Simulation summary

Crystal	Space group	Method	Remark	Result
monoclinic Co5Cu2	C2/m	PET-OMat-S (machine-learned potential)	-	polycrystalline shear modulus in the Voigt-Reuss-Hill approximation 79.12 GPa; aggregate Young's modulus Y (VRH) 206.6 GPa; Hill-averaged Poisson ratio 0.305; polycrystalline longitudinal elastic wave velocity vl 5.606 km s⁻¹; shear sound speed (polycrystalline) 2.966 km s⁻¹; Debye temperature ΘD from the average sound velocity 442.2 K
Ba2UCoO6	Fm-3m	MACE-MPA-0 (machine-learned potential)	-	polycrystalline shear modulus in the Voigt-Reuss-Hill approximation 18.84 GPa; aggregate Young's modulus Y (VRH) 53.09 GPa; C11 102.6 GPa; C12 95.00 GPa; C44 46.20 GPa; Hill-averaged Poisson ratio 0.409
orthorhombic Ag2ZnSnS4	Pmc2_1	PET-OMat-S (machine-learned potential)	-	polycrystalline shear modulus in the Voigt-Reuss-Hill approximation 15.96 GPa; aggregate Young's modulus Y (VRH) 43.21 GPa; maximum zone-centre vibrational frequency of the computational cell 333.4 cm^-1; Hill-averaged Poisson ratio 0.354; polycrystalline longitudinal elastic wave velocity vl 3.910 km s⁻¹; shear sound speed (polycrystalline) 1.858 km s⁻¹
monoclinic Ni4Au2CuAg2	C2/m	MACE-MPA-0 (machine-learned potential)	-	polycrystalline shear modulus in the Voigt-Reuss-Hill approximation 42.00 GPa; aggregate Young's modulus Y (VRH) 113.5 GPa; maximum zone-centre vibrational frequency of the computational cell 200.8 cm^-1; mixing energy relative to Ni4Au2Ag3 and Ni4Au2Cu3 in the C2/m structure -3.819 meV/atom; Hill-averaged Poisson ratio 0.351; polycrystalline longitudinal elastic wave velocity vl 3.945 km s⁻¹
tetragonal Ta8Ag	I4/mmm	PET-OMAD-S (machine-learned potential)	-	polycrystalline shear modulus in the Voigt-Reuss-Hill approximation 41.38 GPa; aggregate Young's modulus Y (VRH) 115.4 GPa; C11 213.3 GPa; C12 161.9 GPa; C13 167.8 GPa; C33 215.5 GPa
hexagonal IrCo2	P-6m2	DFT-r2SCAN	not the ground state; doubtful	polycrystalline shear modulus in the Voigt-Reuss-Hill approximation 107.7 GPa; aggregate Young's modulus Y (VRH) 284.1 GPa; C11 413.5 GPa; C12 223.8 GPa; C13 156.1 GPa; C33 452.2 GPa
LiCuAl2Se4	I-42m	DFT-r2SCAN	-	polycrystalline shear modulus in the Voigt-Reuss-Hill approximation 25.51 GPa; aggregate Young's modulus Y (VRH) 66.52 GPa; C11 79.17 GPa; C12 51.32 GPa; C13 42.86 GPa; C33 77.00 GPa
Y3ZnGa2	P-3m1	PET-MAD-S 1.6 (machine-learned potential)	-	polycrystalline shear modulus in the Voigt-Reuss-Hill approximation 29.97 GPa; aggregate Young's modulus Y (VRH) 77.38 GPa; C11 110.2 GPa; C12 41.22 GPa; C13 35.30 GPa; C33 111.7 GPa
tetragonal Ti3FeRh2	P4/mmm	MACE-MPA-0 (machine-learned potential)	-	polycrystalline shear modulus in the Voigt-Reuss-Hill approximation 48.32 GPa; aggregate Young's modulus Y (VRH) 132.4 GPa; C11 229.9 GPa; C12 111.5 GPa; C13 157.9 GPa; C33 233.5 GPa
monoclinic Nb4CoPt3Ge4	Pm	SevenNet-l3i5 (machine-learned potential)	-	polycrystalline shear modulus in the Voigt-Reuss-Hill approximation 49.15 GPa; aggregate Young's modulus Y (VRH) 135.8 GPa; maximum zone-centre vibrational frequency of the computational cell 268.8 cm^-1; mixing energy relative to NbCoGe and NbPtGe in the Pnma structure 4.117 meV/atom; Hill-averaged Poisson ratio 0.381; polycrystalline longitudinal elastic wave velocity vl 4.744 km s⁻¹
orthorhombic Mg3Ag3Zn2	Immm	PET-OMat-S (machine-learned potential)	-	polycrystalline shear modulus in the Voigt-Reuss-Hill approximation 19.68 GPa; aggregate Young's modulus Y (VRH) 53.54 GPa; Hill-averaged Poisson ratio 0.360; polycrystalline longitudinal elastic wave velocity vl 3.818 km s⁻¹; shear sound speed (polycrystalline) 1.784 km s⁻¹; Debye temperature ΘD from the average sound velocity 229.5 K
wolframite-type GaTaO4	P2/c	DFT-PBEsol	-	polycrystalline shear modulus in the Voigt-Reuss-Hill approximation 89.14 GPa; aggregate Young's modulus Y (VRH) 234.6 GPa; Hill-averaged Poisson ratio 0.316
orthorhombic La2PbO5	Pbam	DFT-HSE06	-	polycrystalline shear modulus in the Voigt-Reuss-Hill approximation 63.12 GPa; aggregate Young's modulus Y (VRH) 165.6 GPa; Hill-averaged Poisson ratio 0.311; polycrystalline longitudinal elastic wave velocity vl 5.252 km s⁻¹; shear sound speed (polycrystalline) 2.748 km s⁻¹; Debye temperature ΘD from the average sound velocity 379.5 K
monoclinic CdHgZn2Te4	Pm	GAM	-	polycrystalline shear modulus in the Voigt-Reuss-Hill approximation 14.49 GPa; aggregate Young's modulus Y (VRH) 37.47 GPa; Hill-averaged Poisson ratio 0.293; polycrystalline longitudinal elastic wave velocity vl 2.967 km s⁻¹; shear sound speed (polycrystalline) 1.604 km s⁻¹; Debye temperature ΘD from the average sound velocity 162.7 K
orthorhombic TaNbMoP3	Amm2	PET-MAD-S 1.6 (machine-learned potential)	-	polycrystalline shear modulus in the Voigt-Reuss-Hill approximation 118.2 GPa; aggregate Young's modulus Y (VRH) 289.4 GPa; Hill-averaged Poisson ratio 0.224; polycrystalline longitudinal elastic wave velocity vl 6.312 km s⁻¹; shear sound speed (polycrystalline) 3.766 km s⁻¹; Debye temperature ΘD from the average sound velocity 499.2 K
rhombohedral Ba3Ru2O8	R-3m	CHGNet 0.3.0 (machine-learned potential)	-	polycrystalline shear modulus in the Voigt-Reuss-Hill approximation 12.53 GPa; aggregate Young's modulus Y (VRH) 34.71 GPa; C11 56.11 GPa; C12 40.67 GPa; C13 41.84 GPa; C33 112.1 GPa